## AuAlTe2 in Ibam, Mg on Al's site
HSE06 hybrid DFT results
transition level above valence band (0/-1): 0.05 eV
transition level below conduction band (0/-1): 1.35 eV

## PrHo3S6 in P21/m, substitutional Mg impurity at the Pr site
HSE06 hybrid DFT results
remark: 4f levels left out
transition level above valence band (+1/-1): 0.56 eV
transition level below conduction band (+1/-1): 1.23 eV

## Sr2ZnBiP in P21/m, substitutional Dy impurity at the Sr site, site 2e at 0.23 0.25 0.97
r2SCAN+rVV10 with HSE06 band edges results
remark: 4f levels left out
transition level above valence band (+1/0): 0.67 eV
transition level below conduction band (+1/0): 0.17 eV

## CaAlSiO4F in C2/c, F vacancy
r2SCAN with HSE06 band edges results
transition level above valence band (+1/0): 4.37 eV
transition level below conduction band (+1/0): 2.90 eV
transition level above valence band (0/-1): 5.18 eV
transition level below conduction band (0/-1): 2.09 eV

## CaTiTeO6 in P312, Sb on Te's site
HSE06 hybrid DFT results
remark: further charges may be stable
transition level above valence band (+1/0): 0.50 eV
transition level below conduction band (+1/0): 3.79 eV
transition level above valence band (0/-1): 1.02 eV
transition level below conduction band (0/-1): 3.28 eV

## half-Heusler ScNiBi in F-43m, substitutional O impurity at the Bi site
r2SCAN with HSE06 band edges results
remark: further charges may be stable
transition level above valence band (-2/-3): 0.18 eV
transition level below conduction band (-2/-3): 0.08 eV

## Hf3O3N2 in Cmcm, N vacancy
r2SCAN with HSE06 band edges results
remark: further charges may be stable
transition level above valence band (0/-1): 3.96 eV
transition level below conduction band (0/-1): 0.62 eV
transition level above valence band (-1/-2): 4.26 eV
transition level below conduction band (-1/-2): 0.31 eV
transition level above valence band (-2/-3): 4.50 eV
transition level below conduction band (-2/-3): 0.08 eV

## NaTa3O8 in Ibam, substitutional W impurity at the Ta site, site 8j at 0.24 0.26 0
HSE06 hybrid DFT results
transition level above valence band (+1/0): 3.20 eV
transition level below conduction band (+1/0): 1.03 eV

## Cu2MgTiS4 in I-42m, substitutional Ni impurity at the Mg site
HSE06 hybrid DFT results
transition level above valence band (0/-1): 1.23 eV
transition level below conduction band (0/-1): 0.72 eV

## CoGeTe in Pbca, substitutional O impurity at the Te site
r2SCAN with HSE06 band edges results
transition level above valence band (+1/0): 0.06 eV
transition level below conduction band (+1/0): 0.74 eV
transition level above valence band (0/-1): 0.39 eV
transition level below conduction band (0/-1): 0.40 eV

## CdBe2Se3 in Fdd2, Se vacancy, site 16b at 0.0 0.26 0.14
HSE06 hybrid DFT results
remark: further charges may be stable
transition level above valence band (+2/0): 1.43 eV
transition level below conduction band (+2/0): 1.91 eV
transition level above valence band (0/-1): 2.79 eV
transition level below conduction band (0/-1): 0.55 eV
transition level above valence band (-1/-2): 3.22 eV
transition level below conduction band (-1/-2): 0.12 eV

## Ag2Ti4O9 in C2/m, interstitial H
HSE06 hybrid DFT results
transition level above valence band (+1/0): 2.42 eV
transition level below conduction band (+1/0): 0.76 eV
transition level above valence band (0/-1): 3.04 eV
transition level below conduction band (0/-1): 0.13 eV